Relaxed structures from a DFT study of the etch step (*N)3Si(NH2) + HF(g) + NH3(g) → (*N)3SiF + NH3(g) + NH3(g) (HF replacing NH2, with NH3 as the proton's relay) on amorphous Si3N4 with 4.3 NH2 and 4.3 NH per nm²

They can include metastable forms, forms that only their symmetry keeps from distorting, and reference structures, such as a clean host or a free molecule. Many lattices were held, and may come from another functional. Learned potentials proposed many of the starting structures, and made any amorphous part.

A slab (1 F, 32 H, 47 N and 31 Si atoms), relaxed in r2SCAN+rVV10 with the first 39 atoms held:
111
Lattice="10.7284 0 0 0.5929 10.8538 0 0 0 25" pbc="T T F"
H 2.188 4.547 6
H 5.754 2.33 6.18
H 10.494 4.261 6.169
H 3.997 7.335 6.398
H 6.981 8.052 6.418
H 3.483 2.948 6.589
H 6.258 10.457 6.727
H 5.228 4.859 6.786
Si 1.007 4.577 6.898
H 1.956 8.568 7.009
H 10.335 1.802 7.179
N 3.734 6.919 7.282
Si 5.192 1.868 7.478
N 3.711 2.662 7.536
N 8.811 6.255 7.483
H 2.967 10.382 7.474
N 5.474 0.144 7.553
H 8.732 0.884 7.606
H 11.187 8.916 7.608
N 0.959 6.191 7.706
Si 7.428 7.49 7.714
N 8.138 0.096 7.828
Si 4.791 5.75 7.882
Si 2.231 7.385 7.867
N 10.335 8.554 8.019
N 1.193 3.546 8.275
Si 10.277 6.88 8.401
N 3.258 10.443 8.433
Si 10.619 2.415 8.501
N 6.178 6.616 8.522
Si 6.697 0.455 8.707
N 6.376 2.136 8.839
Si 2.889 3.427 8.774
Si 9.291 9.658 8.783
Si 8.696 4.95 8.914
N 7.897 8.588 8.904
N 9.094 3.269 8.985
N 3.942 4.813 9.137
N 2.371 7.853 9.543
Si 2.25 0.799 9.61
N 0.533 1.136 9.579
Si 3.47 9.27 9.644
Si 7.49 3.034 9.837
N 9.8 5.967 9.786
N 7.276 4.749 9.897
N 3.074 2.266 9.994
N 4.973 8.639 9.995
Si 6.629 8.927 10.025
Si 6.415 6.207 10.217
N 7.12 10.532 10.342
N 9.687 10.471 10.326
Si 3.916 5.101 10.818
N 3.393 10.574 10.806
Si 10.564 0.219 10.946
Si 1.965 7.103 11.105
N 6.988 7.618 11.126
N 5.006 6.284 11.238
N 2.293 5.359 11.264
Si 10.034 5.763 11.445
N 7.768 2.46 11.456
Si 8.445 10.308 11.503
Si 3.653 2.449 11.611
N 4.634 3.796 11.605
Si 4.709 7.948 11.62
N 10.513 4.122 11.821
N 0.385 7.057 11.768
N 1.01 9.687 11.765
N 3.041 7.994 12.132
N 4.717 1.254 12.225
N 10.465 1.372 12.273
Si 9.408 2.773 12.265
Si 1.448 4.251 12.317
Si 4.302 10.717 12.268
Si 10.64 8.579 12.45
N 8.956 8.841 12.364
Si 6.425 1.75 12.535
H 5.011 4.076 12.504
N 8.732 6.031 12.517
N 2.22 2.719 12.57
Si 7.908 7.505 12.553
N 5.178 9.287 12.657
N 7.34 0.345 12.871
Si 2.196 9.254 13.143
H 6.082 9.386 13.096
Si 1.25 1.418 13.217
H 8.535 5.285 13.179
N 2.312 0.026 13.344
H 8.001 10.74 13.767
N 6.197 2.76 13.902
N 8.966 3.242 13.881
N 1.531 4.998 13.942
H 0.951 5.834 13.988
N 7.008 7.629 14.025
N 0.734 8.74 13.971
H 6.772 3.568 14.088
H 6.214 7.01 14.159
H 5.273 2.836 14.3
H 2.827 5.412 14.306
H 8.395 2.573 14.388
H 9.808 3.387 14.432
H 4.255 8.894 14.458
H 1.203 4.335 14.645
F 3.772 5.775 14.626
H 0.74 8.066 14.725
N 3.3 8.618 14.702
N 0.769 1.925 14.816
H 3.315 7.594 14.795
H 7.577 7.611 14.863
H 10.707 1.402 15.178
H 1.529 1.828 15.483
H 3.035 9.057 15.578

A slab (28 H, 46 N and 31 Si atoms), relaxed in r2SCAN+rVV10 with the first 39 atoms held:
105
Lattice="10.7284 0 0 0.5929 10.8538 0 0 0 25" pbc="T T F"
H 2.188 4.547 6
H 5.754 2.33 6.18
H 10.494 4.261 6.169
H 3.997 7.335 6.398
H 6.981 8.052 6.418
H 3.483 2.948 6.589
H 6.258 10.457 6.727
H 5.228 4.859 6.786
Si 1.007 4.577 6.898
H 1.956 8.568 7.009
H 10.335 1.802 7.179
N 3.734 6.919 7.282
Si 5.192 1.868 7.478
N 3.711 2.662 7.536
N 8.811 6.255 7.483
H 2.967 10.382 7.474
N 5.474 0.144 7.553
H 8.732 0.884 7.606
H 11.187 8.916 7.608
N 0.959 6.191 7.706
Si 7.428 7.49 7.714
N 8.138 0.096 7.828
Si 4.791 5.75 7.882
Si 2.231 7.385 7.867
N 10.335 8.554 8.019
N 1.193 3.546 8.275
Si 10.277 6.88 8.401
N 3.258 10.443 8.433
Si 10.619 2.415 8.501
N 6.178 6.616 8.522
Si 6.697 0.455 8.707
N 6.376 2.136 8.839
Si 2.889 3.427 8.774
Si 9.291 9.658 8.783
Si 8.696 4.95 8.914
N 7.897 8.588 8.904
N 9.094 3.269 8.985
N 3.942 4.813 9.137
N 2.371 7.853 9.543
Si 2.259 0.794 9.617
N 0.537 1.137 9.563
Si 3.485 9.261 9.628
Si 7.495 3.03 9.837
N 9.803 5.961 9.787
N 7.273 4.741 9.89
N 3.075 2.26 9.996
N 4.98 8.626 9.999
Si 6.639 8.915 10.04
Si 6.423 6.2 10.216
N 7.099 10.53 10.344
N 9.641 10.519 10.316
Si 3.916 5.101 10.822
N 3.424 10.557 10.808
Si 10.52 0.268 10.898
Si 1.96 7.071 11.101
N 7.04 7.587 11.096
N 5.011 6.286 11.249
N 2.29 5.349 11.264
Si 10.039 5.743 11.449
N 7.787 2.461 11.458
Si 8.42 10.338 11.511
Si 3.651 2.449 11.619
N 4.629 3.794 11.594
Si 4.695 7.947 11.614
N 0.96 9.683 11.61
N 10.531 4.113 11.829
N 11.106 7.057 11.759
N 3.03 7.997 12.142
N 4.739 1.27 12.237
N 10.477 1.356 12.269
Si 9.433 2.777 12.275
Si 4.377 10.706 12.26
Si 1.47 4.264 12.395
Si 10.632 8.577 12.423
N 8.953 8.862 12.378
Si 6.447 1.776 12.541
H 5.081 4.026 12.474
N 8.726 6.019 12.511
Si 7.917 7.503 12.542
N 2.222 2.694 12.578
N 5.263 9.278 12.585
Si 2.14 9.37 12.837
N 7.382 0.391 12.899
Si 1.267 1.399 13.223
H 8.59 5.319 13.234
N 2.942 10.833 13.315
H 5.747 9.111 13.462
H 7.839 10.67 13.719
N 6.192 2.86 13.838
N 9.001 3.207 13.907
N 0.854 8.818 13.876
N 1.619 4.981 13.952
N 7.026 7.622 14.032
H 1.316 5.939 14.063
H 6.906 3.482 14.185
H 6.4 6.853 14.246
H 8.552 2.449 14.414
H 5.358 2.801 14.4
H 9.851 3.429 14.422
H 0.954 8.16 14.636
N 0.78 1.829 14.831
H 1.367 4.413 14.75
H 7.609 7.793 14.843
H 10.727 1.276 15.168
H 1.537 1.721 15.498
